Calculated properties

r2SCAN+rVV10 run on calcium nickel germanide (Ca2Ni2Ge) in C2/c (remark: doubtful: it includes the strain energy of another functional's geometry) finished: energy of formation = -0.40 eV per atom
DFT (PBEsol) run on tantalum niobium telluride (TaNbTe8) in P422 finished: energy of formation = -0.31 eV per atom
DFT-LDA run on BaGa intermetallic in I4/mmm (remark: doubtful: it includes the strain energy of another functional's geometry) finished: energy of formation = -0.46 eV per atom
r2SCAN meta-GGA run on Fe3Co2Ni intermetallic in P4mm (remark: doubtful: it includes the strain energy of another functional's geometry) finished: energy of formation = 0.03 eV per atom
HSE06 hybrid DFT run on Sr2Au4ZnAl3 intermetallic in P-4m2 finished: energy of formation = -0.60 eV per atom
r2SCAN+D3(BJ)-ATM run on Mg2PdSn2 in I41/amd finished: energy of formation = -0.41 eV per atom
DFT (PBEsol) run on Y2TeS in P63/mmc finished: energy of formation = -1.83 eV per atom
SevenNet-l3i5 (machine-learned potential) run on nickel palladium selenide (Ni3Pd5Se8) in C2/m finished: energy of formation = -0.24 eV per atom
SCAN+rVV10 run on CsKPdH4 in I-4m2 (remark: doubtful: it includes the strain energy of another functional's geometry) finished: energy of formation = -0.35 eV per atom
BEEF-vdW run on Sr6RhGa2 intermetallic in P-62m (remark: doubtful: it includes the strain energy of another functional's geometry) finished: energy of formation = -0.27 eV per atom
LAK run on K4ICl3 in Pm-3m finished: energy of formation = -2.13 eV per atom
SevenNet-l3i5 (machine-learned potential) run on RbKNaCuF6 in F-43m finished: energy of formation = -2.36 eV per atom
OFR2 run on AgCl (silver monochloride) in P42/mnm (remark: doubtful: it includes the strain energy of another functional's geometry) finished: energy of formation = -0.46 eV per atom [measured: AgCl (chlorargyrite, Fm-3m): formation enthalpy = -127.1 kJ/mol, or -0.6587 eV/atom (298.15 K)]
r2SCAN meta-GGA run on Ag3AuSn4Sb4 in P-43m finished: energy of formation = 0.12 eV per atom
DFT (PBEsol) run on rubidium manganese chromium sulfide (RbMn3Cr2S8) in C2/m finished: energy of formation = -0.76 eV per atom
MACE-MPA-0 (machine-learned potential) run on perovskite zinc metagermanate in Pnma finished: energy of formation = -1.61 eV per atom
SG4 run on Sr4PdAu7Sn2Ge6 in I-42m (remark: doubtful: it includes the strain energy of another functional's geometry) finished: energy of formation = -0.56 eV per atom
DFT (PBEsol) run on TaNbCrFe intermetallic in P4mm finished: energy of formation = -0.09 eV per atom
HSE06 hybrid DFT run on cesium rubidium gold oxide (CsRb3Au4O4) in Imm2 finished: energy of formation = -0.80 eV per atom
rVV10 run on Ni9Si2Sb in P4/mmm finished: energy of formation = -0.27 eV per atom
DFT (PBEsol) run on Co2Ge3Si in Aem2 finished: energy of formation = -0.30 eV per atom
r2SCAN+D3(BJ) run on mercury zinc sulfide (HgZn2S3) in P21 finished: energy of formation = -0.75 eV per atom
MACE-MPA-0 (machine-learned potential) run on Mg2CdZnTe4 in Cm finished: energy of formation = -0.68 eV per atom
r2SCAN meta-GGA run on B2NP in P-4m2 finished: energy of formation = -0.41 eV per atom
N12 run on ZrAuGa intermetallic in Pnma (remark: doubtful: it includes the strain energy of another functional's geometry) finished: energy of formation = -0.67 eV per atom
DFT-LDA run on vanadium cobalt silicide (VCo2Si3) in R3m (remark: doubtful: it includes the strain energy of another functional's geometry) finished: energy of formation = -0.49 eV per atom
r2SCAN meta-GGA run on LiGaS2 in I-42d finished: energy of formation = -1.21 eV per atom
DFT-LDA run on BaPdGa intermetallic in P63/mmc finished: energy of formation = -0.59 eV per atom
HSE06 hybrid DFT run on CsVSe2 in C2/c (remark: doubtful: it includes the strain energy of another functional's geometry) finished: energy of formation = -1.25 eV per atom
AM05 run on yttrium platinum silicide (Y2Pt6Si) in R-3m (remark: doubtful: it includes the strain energy of another functional's geometry) finished: energy of formation = -1.05 eV per atom
BEEF-vdW run on calcium gallium silicide (Ca8Ga2Si) in C2/m (remark: doubtful: it includes the strain energy of another functional's geometry) finished: energy of formation = -0.28 eV per atom
rev-vdW-DF2 run on Mo2O2ICl7 in P1 finished: energy of formation = -1.21 eV per atom